{"compound": "monoclinic C13H16N2O4", "space_group": "P2_1, #4", "method": "r2SCAN+rVV10", "2p orbital population per N atom (occupied states)": 3.3, "occupied N 2p band center relative to the valence band maximum [eV]": -5.33}
{"compound": "CaY5Zn4", "space_group": "P4/mmm", "method": "r²SCAN", "4d orbital population per Y atom (occupied states)": 2.4, "normalized first moment of the occupied Y 4d projected density of states about E_F [eV]": -1.51, "3d orbital population per Zn atom (occupied states)": 9.9, "normalized first moment of the occupied Zn 3d projected density of states about E_F [eV]": -7.17}